First-principles data

Within GFN1-xTB (tight binding), SnGeSi4 (Imm2) (-1.5% biaxial strain in the (001) plane) is found to have a strain energy per atom of 3.623 meV/atom and a ⟨σ$_∥$⟩ (tension positive) of -1.637 GPa.
Within PET-OMat-S (machine-learned potential), In$_2$AsSb (C222, No. 21) (uniaxial strain ∥ [100]: -1%) is found to have a strain energy per atom of 1.206 meV/atom and a uniaxial stress (tension positive) of -1.490 GPa.
Within GGA-PBEsol, LaSO (Cmce, No. 64) (-2.25% equibiaxial strain in (001), other strain components zero) is found to have a strain energy per atom of 13.90 meV/atom and a ⟨σ$_∥$⟩ (tension positive) of -5.474 GPa.
wurtzite AlN (P63mc) (+3.6% shear strain between [0001] and [11-20]) was studied in MEAM (force field), where its strain energy per atom equals 2.881 meV/atom and its shear stress equals 2.431 GPa.
GaAlPAs (R3m, No. 160) (-0.5% isotropic strain within the (11$\bar{2}$0) plane) was studied in PET-OMAD-S (machine-learned potential), where its strain energy per atom equals 0.465 meV/atom and its ⟨σ$_∥$⟩ (tension positive) equals -0.722 GPa.
Within PET-OMat-S (machine-learned potential), WMoN$_3$F$_3$ (Cm, No. 8) (+2.4% isotropic strain within the (100) plane) is found to have a strain energy per atom of 12.07 meV/atom and a ⟨σ$_∥$⟩ (tension positive) of 4.561 GPa.
Within GGA-PBEsol, Ga$_6$AsSb$_5$ (Cm, No. 8) (-1% isotropic strain within the (001) plane) is found to have a strain energy per atom of 2.187 meV/atom and a ⟨σ$_∥$⟩ (tension positive) of -1.194 GPa.
Within rigid-ion Morse (force field), ScAlO3 (Cm) (-2.4% uniaxial strain along [100], other dimensions held) is found to have a strain energy per atom of 4.468 meV/atom and a uniaxial stress (tension positive) of -5.774 GPa.
LaZr$_3$Si$_4$ (Pm, No. 6) (-1.5% isotropic strain within the (001) plane) was studied in PET-MAD-S 1.6 (machine-learned potential), where its strain energy per atom equals 5.502 meV/atom and its ⟨σ$_∥$⟩ (tension positive) equals -3.115 GPa.
HfWO$_5$ (Pm, No. 6) (-2% isotropic strain within the (001) plane) was studied in PET-OMAD-S (machine-learned potential), where its strain energy per atom equals 11.25 meV/atom and its ⟨σ$_∥$⟩ (tension positive) equals -6.696 GPa.
Ti$_2$CN (R$\bar{3}$m, No. 166) (+0.75% isotropic strain within the (0001) plane) was studied in PET-OMat-S (machine-learned potential), where its strain energy per atom equals 1.823 meV/atom and its ⟨σ$_∥$⟩ (tension positive) equals 3.911 GPa.
CuAu-I AlGaAs$_2$ (uniaxial strain ∥ [100]: +1%) was studied in DFT-LDA, where its strain energy per atom equals 0.765 meV/atom and its uniaxial stress (tension positive) equals 1.122 GPa.
Within GFN1-xTB (tight binding), TiVC$_2$ (R$\bar{3}$m, No. 166) (+1.12% shear, axes [1$\bar{1}$00] and [0001]) is found to have a strain energy per atom of 0.445 meV/atom and a shear stress of 1.414 GPa.
Within MACE-MPA-0 (machine-learned potential), Cu3NbSe2S2 (Cmm2) (+1% biaxial strain in the (001) plane) is found to have a strain energy per atom of 1.233 meV/atom and a ⟨σ$_∥$⟩ (tension positive) of 0.862 GPa.
Within PET-OMat-S+D3(BJ) (machine-learned potential), InNbO$_4$ (P2/c, No. 13) (+5.4% shear, axes [001] and [010]) is found to have a strain energy per atom of 7.138 meV/atom and a shear stress of 3.380 GPa.
NiFe (R$\bar{3}$m, No. 166) (-1.6% isotropic strain within the (0001) plane) was studied in MACE-MPA-0 (machine-learned potential), where its strain energy per atom equals 6.187 meV/atom and its ⟨σ$_∥$⟩ (tension positive) equals -5.579 GPa.
MgCo$_6$Ge$_6$ (P6/mmm, No. 191) (-0.5% isotropic strain within the (10$\bar{1}$0) plane) was studied in SevenNet-0 (machine-learned potential), where its strain energy per atom equals 0.526 meV/atom and its ⟨σ$_∥$⟩ (tension positive) equals -1.292 GPa.
Within PET-MAD-S 1.6 (machine-learned potential), Ta$_3$NbO$_{10}$ (Pm, No. 6) (+3.6% isotropic strain within the (001) plane) is found to have a strain energy per atom of 4.744 meV/atom and a ⟨σ$_∥$⟩ (tension positive) of 1.165 GPa.
Fe$_4$Co$_3$Ni (Pmm2, No. 25) (+2% equibiaxial strain in (010), other strain components zero) was studied in GGA-PBEsol (remark: doubtful), where its strain energy per atom equals 12.62 meV/atom.
A nanosheet of GeSe (uniaxial Δa/a$_0$ = +4.8%, with a the shortest lattice vector) was studied in DFT-LDA, where its strain energy per atom equals 12.14 meV/atom and its uniaxial stress as force per unit width (positive for tension) equals 2.010 N/m.
Within r²SCAN, CdHgTe$_2$ (Pmc2$_1$, No. 26) (uniaxial strain ∥ [100]: +1.2%) is found to have a strain energy per atom of 0.543 meV/atom and a uniaxial stress (tension positive) of 0.448 GPa.
Within rigid-ion Morse (force field), GeSiO$_4$ (P321, No. 150) (-1% isotropic strain within the (0001) plane) is found to have a strain energy per atom of 1.448 meV/atom and a ⟨σ$_∥$⟩ (tension positive) of -1.349 GPa.
Within PET-OMat-S (machine-learned potential), FePtNi$_6$ (Cmcm, No. 63) (+0.75% isotropic strain within the (010) plane) is found to have a strain energy per atom of 1.465 meV/atom and a ⟨σ$_∥$⟩ (tension positive) of 2.688 GPa.
ScGaAlN$_3$ (I4mm, No. 107) (under uniaxial strain of +3% in the [110] direction, other dimensions fixed) was studied in MACE-MPA-0 (machine-learned potential), where its strain energy per atom equals 8.109 meV/atom and its uniaxial stress (tension positive) equals 8.072 GPa.
Within GGA-PBE, Ag$_2$PbO$_2$ (C2/c, No. 15) (uniaxial strain ∥ [100]: -3%) is found to have a strain energy per atom of 2.109 meV/atom and a uniaxial stress (tension positive) of -1.121 GPa.
Within MACE-MPA-0 (machine-learned potential), hexagonal WO3 (P6/mmm) (+1% uniaxial strain along [11-20]) is found to have a strain energy per atom of 1.482 meV/atom and a uniaxial stress (tension positive) of 3.027 GPa.
Within r²SCAN, K$_6$Si$_2$O$_7$ (P2$_1$/c, No. 14) (+4.5% isotropic strain within the (100) plane) is found to have a strain energy per atom of 16.37 meV/atom and a ⟨σ$_∥$⟩ (tension positive) of 3.433 GPa.
Within GGA-PBEsol, SiGe3 (P-4m2) (-3% biaxial strain in the (001) plane, other dimensions held) is found to have a strain energy per atom of 23.50 meV/atom and a ⟨σ$_∥$⟩ (tension positive) of -6.105 GPa.
TiCoSi (P$\bar{6}$2m, No. 189) (-1.5% isotropic strain within the (0001) plane) was studied in PET-OMat-S (machine-learned potential), where its strain energy per atom equals 4.768 meV/atom and its ⟨σ$_∥$⟩ (tension positive) equals -4.000 GPa.
Mg$_2$Cd$_2$ZnHgTe$_6$ (C2, No. 5) (-0.5% isotropic strain within the (100) plane) was studied in CHGNet 0.3.0 (machine-learned potential), where its strain energy per atom equals 0.087 meV/atom and its ⟨σ$_∥$⟩ (tension positive) equals -0.085 GPa.
In$_2$GaPSb$_2$ (I$\bar{4}$m2, No. 119) (uniaxial strain ∥ [001]: +1%) was studied in GGA-PBEsol, where its strain energy per atom equals 0.460 meV/atom and its uniaxial stress (tension positive) equals 0.513 GPa.
La$_2$TaSbO$_8$ (Cm, No. 8) (+2% equibiaxial strain in (010), other strain components zero) was studied in r²SCAN (remark: doubtful: it includes the strain energy of another functional's geometry), where its strain energy per atom equals 4.758 meV/atom.